When an isolated pair of neutral Ca and Bi atoms (lowest electronic state found, spin-unrestricted) is calculated with scalar-relativistic r²SCAN, the expectation value of the S² operator with the atoms 0.3 Å apart is 0.75, the expectation value of the S² operator with the atoms 0.35 Å apart is 0.76, the expectation value of the S² operator with the atoms 0.4 Å apart is 0.76, the expectation value of the S² operator with the atoms 0.45 Å apart is 0.76, the expectation value of the S² operator with the atoms 0.5 Å apart is 0.76 and the expectation value of the S² operator with the atoms 0.6 Å apart is 0.77.
We ran r2SCAN on an O atom (bonded to 4 In; 3.14 Å from the defect) at an O vacancy holding one H (charge +1; as H on metal; the missing O was bonded to 3 In and 1 Zn; nearest metals Zn at 2.0 Å, In at 2.2 Å, In at 2.5 Å, In at 2.5 Å and In at 3.6 Å) in amorphous indium gallium zinc oxide with an atomic ratio of In:Ga:Zn = 3:1:2 (remark: such values missed their lab check; a learned potential made the glass) and found that its C_Q(¹⁷O) is 2.55 MHz and its EFG asymmetry parameter η is 0.56.
When the reaction [C6H6N]* + HfCp2Cl2 → Cl* + [C6H6N]Hf(C5H5)2Cl (HfCp2Cl2 = dichlorobis(cyclopentadienyl)hafnium) at a full inhibitor layer of aniline (bound by aniline + OH* → C6H6N* + H2O; 4.2 per nm²), less one molecule per cell, on amorphous HfO2 with 6.7×10¹⁴ OH/cm² (supercell area of 1.19 nm²) is calculated with optB88-vdW//r²SCAN+rVV10 (remark: not checked against measurements; one patch of a glass that a learned potential made), the ΔE, separated reactants → adsorbed products is -1.06 eV and the overall reaction energy, separated reactants to separated products is 0.49 eV.
When the transition state of the gas-phase ligand exchange Nb((CH3)3CN)(N(CH3)2)3 + BH3 → NbH((CH3)3CN)(N(CH3)2)2 + BH2N(CH3)2 (singlet pathway, elementary step 2 of 2) is calculated with ωB97X-D3(BJ), the B–N separation for the bond created by the reaction is 1.41 Å and the Mayer bond order for the boron–nitrogen bond established in the course of the reaction is 1.31.
We ran harmonic transition-state theory on RPBE//rev-vdW-DF2 on the reaction star-C4* → CCC* + C* on Al/Ir-terminated IrAl(110) (star-C4: three bare carbon atoms around a fourth) and found that its log10(kf/s⁻¹) at 200 °C is 5.6, its log10(kf/s⁻¹) at 300 °C is 7.0, its log10(kf/s⁻¹) at 400 °C is 7.9 and its log10 of the backward rate constant in site⁻¹ s⁻¹ at 300 °C and unit coverages is 0.6.
We ran rev-vdW-DF2//r²SCAN+rVV10 on CHF3 adsorbate on β-phase Si3N4(0001) with 6.0 F and 6.0 NH per nm² (adsorbed without dissociation, 0.67/nm²) (remark: not checked against measurements) and found that its adsorption energy (negative if bound) is -0.22 eV.
When Pca2_1 Hf0.5Zr0.5O2:(Gd,Ge) with 6.25% Gd and 3.12% Ge on the cation sublattice and 1.56% charge-compensating V_O on the O sublattice (no applied stress, Zr15Hf14Gd2GeO63 quasirandom supercell (one configuration), homogeneous reversal via polar-spacer layer interchange) is calculated with LDA (remark: not checked against measurements), the polarization reversal barrier is 38.3 meV per formula unit, the relative energy of the reversed state (initial state = 0, dopants not redistributed) is 23.9 meV per formula unit and the half the switched polarization along c is 48.5 μC/cm².
We ran ωB97M-V//ωB97X-D3(BJ) on H loss from SnH2F2⁺ to give SnHF2⁺ in the gas phase (remark: not checked against measurements) and found that its fragmentation energy at 0 K is 0.25 eV.
We ran r²SCAN+rVV10 on a single Mo adatom supported on a MoSe2 monolayer sheet (remark: functionals disagree on its spin) and found that its d(ad–Se), shortest, most stable site is 2.71 Å, its zad − z_top(clean) at the lowest-energy site is 1.92 Å, its Bader partial charge at the energetically preferred site is 0.48 e and its magnitude of the adatom's Hirshfeld magnetic moment (spin only) at the lowest-energy site is 4.67 μ_B.
When a Ta atom (bonded to 5 F, and to O of the surface) of intact adsorbed TaF5 on OH-terminated α-cristobalite SiO2(101) bearing 4.9 single Si–OH groups per square nanometer (coverage 0.61 × 10¹⁴ cm⁻²) is calculated with r²SCAN on r²SCAN+rVV10 geometries (remark: less sure, as electrons probably drifted into a level that the hole pulls down), the Bader atomic charge q(Ta) in the core-hole final state, hole charge counted is 3.13 e and the increase in the adsorbate's Bader electron population with the core hole (an overestimate of the charge transfer) is 0.17.
We ran HSE06 on monoclinic cobalt diantimonide (geometry optimized at the r²SCAN level, axis convention b < a < c) and found that its resistivity-mean free path product ρλ in the constant-λ approximation (from the orientationally averaged conductivity) is 89.7 ×10⁻¹⁶ Ω m².
When hexagonal As1 Pt1 Y1 (P6_3/mmc) (after r2SCAN structural relaxation) is calculated with HSE06, the product of bulk resistivity and electron mean free path for current along a, with constant mean free path is 43.8 ×10⁻¹⁶ Ω m², the resistivity–mean free path product for transport along c, constant-λ approximation is 21.7 ×10⁻¹⁶ Ω m² and the resistivity-mean free path product ρλ in the constant-λ approximation (from the orientationally averaged conductivity) is 32.7 ×10⁻¹⁶ Ω m².
When a substitutional B impurity at the O site in alpha-aluminium oxide (R-3c) is calculated with DD-RSH-CAM (remark: an unsure finite-size correction; the host's gap may be too wide), the (5+/3+) thermodynamic transition level above the valence band edge is 3.77 eV and the (5+/3+) thermodynamic transition level below the conduction band edge is 6.21 eV.
When the surface dissociation step SiH2F* + * → SiHF* + H* on Co/Si-terminated CoSi(100) is calculated with RPBE//rev-vdW-DF2 (remark: not checked against measurements), the reaction energy relative to isolated adsorbed species, without coadsorbate interactions is 0.27 eV.
We ran rev-vdW-DF2 on the surface dissociation step CHOH* + * → COH* + H* on Al/Rh-terminated RhAl(110) and found that its transition-state C–H bond length for the bond being broken is 1.42 Å, its ν‡ (magnitude of the imaginary frequency, fixed slab) is 510 cm⁻¹, its net Bader charge of the adsorbate at the transition state is -0.28 e and its ZPE correction to Ea,fwd is -0.14 eV.
When gaseous Se(SH)2⁻ (doublet, anion of: bis(sulfanyl)selenium) is calculated with ωB97X-D3(BJ), the center–ligand internuclear distance R(Se–S) is 2.411 Å and the S–Se–S angle is 145 degrees.
We ran PBEsol on Cl substituting for Ti at the (131) twin boundary in C54 TiSi2 (1.37 solute atoms per nm², with a the shortest axis and c the longest) (remark: not checked against measurements) and found that its segregation energy from the same sort of site in bulk TiSi2 (negative if bound) at the most stable site is -1.23 eV.
When a defect pair of a substitutional F impurity at the N site and a substitutional F impurity at the N site in gallium mononitride (GaN) (charge 0, atom: F with 3 Ga at 1.92 to 2.35 Å and 1 F at 2.46 Å, part of the defect) is calculated with r²SCAN ΔSCF (remark: such values missed their lab check, which had only other elements), the F 1s binding energy minus that of fluorine substituting for nitrogen in charge state +2 is -1.80 eV, the initial-state term of ΔEB(F 1s) (reference: F on the N site, defect charge +2) is -2.13 eV and the final-state relaxation contribution to the F 1s BE shift (reference: F on the N sublattice at charge +2) is 0.33 eV.
When gaseous MoOF2⁻ (doublet, anion of: difluorooxomolybdenum) is calculated with r²SCAN-D4//ωB97X-D3(BJ), the electronic energy difference E(quartet) − E(doublet) is 0.26 eV.
When gaseous MoCl(OH) (name: chloro(hydroxo)molybdenum) is calculated with B2GP-PLYP-D3(BJ)//ωB97X-D3(BJ) (remark: not checked against measurements), the ionisation energy (vertical) is 8.26 eV, the IE_ad is 7.80 eV, the adiabatic electron affinity EA_ad is 1.46 eV and the E(neutral) − E(anion) at the anion's equilibrium geometry is 1.95 eV.
We ran r²SCAN + T-matrix and Boltzmann transport on B on C's site in C (Fd-3m) (charge -1, no free-carrier scattering, 1e20 defects/cm³, 300 K, relaxation-time approximation) (remark: this method missed its lab check on dopants that give free carriers) and found that its phonon frequency at 50% cumulative lattice thermal conductivity is 13 THz and its phonon mean free path Λ corresponding to a normalized cumulative thermal conductivity of 50% is 550 nm.
When MoCl5 adsorbed on a full inhibitor layer of butylphosphonic acid (bound by BuPO3H2 + OH* → PC4H10O3* + H2O; 3.4 per nm²), less one molecule per cell, on amorphous TiO2 with 4.1 OH per nm² (1.46 nm² cell) is calculated with optB88-vdW//r²SCAN+rVV10 (remark: not checked against measurements; one patch of a glass that a learned potential made; the reference layer relaxed to a lower form), the adsorption energy for molecular (undissociated) adsorption, negative if favourable is -1.29 eV.
When aqueous-phase rupture of the Si–O linkage by H2O in tin silicate modeled as the cluster Si(OH)3-OSn(OH)3 (pure water, 3 explicit water molecules added, via the associative pathway) is calculated with ωB97M-V/C-PCM//B3LYP-D4 (remark: this method missed its lab check; the metal has fewer neighbors than in many solids, so may react far more easily than its film; the metal may hold too few waters; forms with a further bridge, which can be much lower, were left out), the activation free energy at 25 °C (largest rise from the reactants or any earlier minimum) is 67.2 kJ/mol and the log10(k_Eyring/s⁻¹) per bond at 25 °C in pure water is 1.0.
When In on Al's site in α-AlF3 (R-3c) is calculated with DD-RSH-CAM (remark: the host's gap may be too wide), the (0/2−) thermodynamic transition level above the valence band edge is 12.88 eV and the (0/2−) thermodynamic transition level below the conduction band edge is 2.64 eV.